Computed values

HSE06 run on Zr2MnIr2CuAl2 [P-4m2] finished: formation energy = -0.62 eV per atom
r2SCAN+D3(BJ) run on H3PSe4 [Cm] (remark: doubtful) finished: mean electron effective mass = 1.18 electron masses